Computed values

When monoclinic TaMo3S5Te3 (Pm) (under biaxial strain of -1.2% in the (001) plane) is calculated with PBE+D3(BJ), the volume is 20 Å³/atom.
When cubic Zr3Cu (Pm-3m) (under uniaxial strain of -0.5% in the [111] direction) is calculated with MEAM (force field), the volume is 20 Å³/atom.